Computed values

Ga1 Pd1 Sc3 Sn1 (space group I4/mmm, #139) by SevenNet-l3i5 (machine-learned potential) -> G_VRH 16.49 GPa, E_Hill 46.21 GPa, maximum zone-centre phonon frequency ω_max of the modelled cell 220.4 cm⁻¹, energy relative to the composition-weighted average of Sc₃PdGa₂ and Sc₃PdSn₂ in their P4/mmm forms 2.757 meV atom⁻¹, Poisson's ratio (Voigt–Reuss–Hill average) 0.401, longitudinal wave velocity of the polycrystalline aggregate 4.116 km s⁻¹
N4 Nb1 Ta1 V2 (space group P6̄m2, #187), carbon at the nitrogen position (next to 3 Ta and 3 V), substituted fraction x = 1/16 by DFT-PBEsol -> substitution energy E_sub 1.4 eV
SrScAgSSe2 (space group Cmcm), (110) surface, 3.8 Å film by DFT-r2SCAN -> VBM depth below vacuum 4.9 eV
Cr1 P1 Pd1(101̄0) slab (space group P6̄2m, #189), t_film = 16.4 Å by HISS (remark: doubtful: it includes the strain energy of another functional's geometry) -> surface formation energy 1.3 J/m2
scheelite strontium tungsten oxide (space group I4₁/a, #88), platinum at the tungsten position, x_Pt = 25% by LAK -> total spin moment ms of the cell 2 μB, maximum site-projected spin moment 0.625 μB
Ga4 Si1 Sr2 Zn3 (space group P4̄m2, #115) by DFT-r2SCAN -> unit cell dimension a 4.320 Å, unit cell dimension c 10.75 Å
SrIrRh2Ga4 (space group R-3m) by OFR2 -> average DOS within approximately ±0.4 eV of the Fermi level 0.398 states/eV per atom
Br3 Ca2 Cd1 Sb1 (space group P4/mmm, #123) by SCAN -> formation energy from the elements -1.6 eV per atom
B2 In1 Ta3 (space group P6₃/mmc, #194), neutral vacant indium site, relative to the pure elements, supercell of 36 atoms by MS-B86bl (remark: doubtful: it includes the strain energy of another functional's geometry) -> ΔEf 3.4 eV
I6 Li2 Se1 (space group R3̄, #148) by DFT (LDA) -> me* 0.74 mₑ
Al1 Au1 S2(101) slab (space group P4₂/m, #84), t_film = 16.7 Å by WC -> VBM depth below vacuum 6.0 eV
C1 Cr1 N1 W1 (space group P3m1, #156), sulfur at the nitrogen position, substituted fraction x = 1/9 by DFT-r2SCAN -> substitution energy E_sub 1.9 eV